Ti2AlN [P63/mmc], ε_biax = +2.4% in the (0001) plane by PBEsol → near-Fermi-level density of states (DOS, window half-width ≈ 0.2 eV) 0.486 states/eV per atom, strain energy 14.72 meV per atom, average in-plane normal stress (+ tensile, − compressive) 7.594 GPa